Computed values

Formula & Space group & Case & Functional & Remark & Surface energy [J/m2] \\
\hline
cubic W-Pt compound WPt$_{12}$ & No. 204 & (001) slab, 11.1 Å thick layer & HSE & doubtful: it includes the strain energy of another functional's geometry & 1.90 \\
SrLa2 & P-3m1 & (10-10) surface, 6.6 Å film & r2SCAN+SOC & doubtful: it includes the strain energy of another functional's geometry & 0.66 \\
CaAuZn2 & Cmcm & (001) surface, 10.2 Å film & HSE & doubtful: it includes the strain energy of another functional's geometry & 0.89 \\
tetragonal magnesium lutetium germanide (MgLu$_{2}$Ge$_{2}$) & No. 127 & (100) slab, 7.1 Å thick layer & BEEF-vdW & doubtful: it includes the strain energy of another functional's geometry & 1.37 \\
monoclinic rhodium silver fluoride (RhAg$_{2}$F$_{8}$) & No. 12 & (100) slab, 9.6 Å thick layer & HSE & doubtful: it includes the strain energy of another functional's geometry & 0.29 \\
monoclinic vanadium phosphide (VP$_{4}$) & No. 15 & (001) slab, 10.8 Å thick layer & MS1 & doubtful: it includes the strain energy of another functional's geometry & 0.93 \\
MnTiF6 & Fm-3m & (001) surface, 7.9 Å film & HSE & - & 0.23 \\
TiPd2Zn3 & P4mm & (110) surface, 4.5 Å film & MACE-MPA-0 (machine-learned potential) & - & 1.04 \\
Cl$_3$K$_2$Rb & Immm, no. 71 & (0 1 0) slab, film thickness 12.7 Å & r²SCAN & - & 0.14 \\
tetragonal Sr-Mg-Zn compound SrMg$_{2}$Zn$_{2}$ & No. 139 & (100) slab, 8.8 Å thick layer & optB88-vdW & doubtful: it includes the strain energy of another functional's geometry & 0.80 \\
VNi5 & C2/m & (110) surface, 6.3 Å film & HISS & doubtful: it includes the strain energy of another functional's geometry & 2.65 \\
monoclinic barium copper chromium telluride (BaCuCrTe$_{3}$) & No. 11 & (010) slab, 6.3 Å thick layer & r2SCAN+rVV10 & doubtful: it includes the strain energy of another functional's geometry & 0.65 \\